{"formula": "PbSnS3", "sg": "Pnma", "case": "electrons", "xc": "HSE06 + spin-orbit coupling", "Seebeck coefficient at 300 K and a carrier concentration of 1e+18 cm⁻³ [μV K⁻¹]": -546, "Seebeck coefficient at 300 K and a carrier concentration of 1e+19 cm⁻³ [μV K⁻¹]": -350, "Seebeck coefficient at 300 K and a carrier concentration of 1e+20 cm⁻³ [μV K⁻¹]": -177, "Seebeck coefficient at 300 K and a carrier concentration of 1e+21 cm⁻³ [μV K⁻¹]": -54}
{"formula": "KY2CuS4", "sg": "#63", "case": "p-type transport", "xc": "r²SCAN + spin-orbit coupling", "remark": "The undoped crystal's own electrons and holes change the coefficient by 10 μV/K or more up to 10¹⁸ per cm³ at 900 K, and the second set's often at heavier doping and lower temperature too. Those values hang on the gap, and on giving electrons and holes the same relaxation time. r2SCAN usually makes a gap too narrow. HSE06 gives these bands a gap of 1.94 eV", "Seebeck coefficient at 300 K and a carrier concentration of 1e+18 cm⁻³ [μV K⁻¹]": 541, "Seebeck coefficient at 300 K and a carrier concentration of 1e+19 cm⁻³ [μV K⁻¹]": 345, "Seebeck coefficient at 300 K and a carrier concentration of 1e+20 cm⁻³ [μV K⁻¹]": 165, "Seebeck coefficient at 300 K and a carrier concentration of 1e+21 cm⁻³ [μV K⁻¹]": 54}